Simulation summary

compound	space group	functional	modulus of rigidity [GPa]	modulus of elasticity in tension [GPa]	lateral contraction ratio ν	density [g/cm^3]	K [GPa]	Ranganathan–Ostoja-Starzewski anisotropy index
Y6P2Te3S	#12	r2SCAN+rVV10	50.7	125	0.24	5.51	79.3	0.90